Simulation summary

Compound; Space group; Theory; Remark; Result
cubic SrPd3O4; Pm-3n, cubic; r2SCAN, intrinsic part, bands filled at 300 K; -; "spin Hall conductivity in r2SCAN with the spin along its own flow 0 ħ/e S/cm; spin Hall conductivity in r2SCAN 215 ħ/e S/cm"
hexagonal Ti3AlC2; P6_3/mmc, hexagonal; r2SCAN, intrinsic part, bands filled at 300 K; -; "spin Hall conductivity in r2SCAN with the spin along its own flow 92 ħ/e S/cm; spin Hall conductivity in r2SCAN -128 ħ/e S/cm"
orthorhombic Cu2GeTe2Se; Imm2, orthorhombic; r2SCAN, intrinsic part, bands filled at 300 K; -; "spin Hall conductivity in r2SCAN with the spin along its own flow 23 ħ/e S/cm; spin Hall conductivity in r2SCAN 67 ħ/e S/cm"
YZr3Ir2; Pmc21; r2SCAN, intrinsic part, bands filled at 300 K; -; "spin Hall conductivity in r2SCAN with the spin along its own flow 323 ħ/e S/cm; spin Hall conductivity in r2SCAN 21 ħ/e S/cm"
tetragonal LaRh2Ge2; I4/mmm, tetragonal; r2SCAN, intrinsic part, bands filled at 300 K; -; "spin Hall conductivity in r2SCAN with the spin along its own flow 32 ħ/e S/cm; spin Hall conductivity in r2SCAN 41 ħ/e S/cm"
tetragonal Ca2In5Bi; P4/mmm, tetragonal; r2SCAN, intrinsic part, bands filled at 300 K; two meshes differ by 12; spin Hall conductivity in r2SCAN with the spin along its own flow 12 ħ/e S/cm
tetragonal Nb5S4; I4/m, tetragonal; r2SCAN, intrinsic part, bands filled at 300 K; -; "spin Hall conductivity in r2SCAN with the spin along its own flow 123 ħ/e S/cm; spin Hall conductivity in r2SCAN -79 ħ/e S/cm"
monoclinic Sc7C5; C2/m, monoclinic; r2SCAN, intrinsic part, bands filled at 300 K; -; "spin Hall conductivity in r2SCAN with the spin along its own flow 5 ħ/e S/cm; spin Hall conductivity in r2SCAN 1 ħ/e S/cm"
Ca2Pt8Si; Amm2; r2SCAN, intrinsic part, bands filled at 300 K; -; "spin Hall conductivity in r2SCAN with the spin along its own flow 157 ħ/e S/cm; spin Hall conductivity in r2SCAN 473 ħ/e S/cm"
tetragonal Ni5SbTe2; I4/mmm, tetragonal; r2SCAN, intrinsic part, bands filled at 300 K; -; "spin Hall conductivity in r2SCAN with the spin along its own flow 56 ħ/e S/cm; spin Hall conductivity in r2SCAN -103 ħ/e S/cm"
NaPd2Tl3; Cmcm; r2SCAN, intrinsic part, bands filled at 300 K; -; "spin Hall conductivity in r2SCAN with the spin along its own flow 214 ħ/e S/cm; spin Hall conductivity in r2SCAN 476 ħ/e S/cm"
Ta5N6; P63/mcm; r2SCAN, intrinsic part, bands filled at 300 K; -; "spin Hall conductivity in r2SCAN with the spin along its own flow 84 ħ/e S/cm; spin Hall conductivity in r2SCAN -187 ħ/e S/cm"
PbTe3; P4/mmm; r2SCAN, intrinsic part, bands filled at 300 K; -; "spin Hall conductivity in r2SCAN with the spin along its own flow 3 ħ/e S/cm; spin Hall conductivity in r2SCAN -97 ħ/e S/cm"
tetragonal Mo5Si3; I4/mcm, tetragonal; r2SCAN, intrinsic part, bands filled at 300 K; -; "spin Hall conductivity in r2SCAN with the spin along its own flow 101 ħ/e S/cm; spin Hall conductivity in r2SCAN 5 ħ/e S/cm"
tetragonal Nb4N3; -; r2SCAN, intrinsic part, bands filled at 300 K; -; "spin Hall conductivity in r2SCAN with the spin along its own flow 69 ħ/e S/cm; spin Hall conductivity in r2SCAN -113 ħ/e S/cm"
orthorhombic PdSi; -; r2SCAN, intrinsic part, bands filled at 300 K; -; "spin Hall conductivity in r2SCAN with the spin along its own flow 48 ħ/e S/cm; spin Hall conductivity in r2SCAN 72 ħ/e S/cm"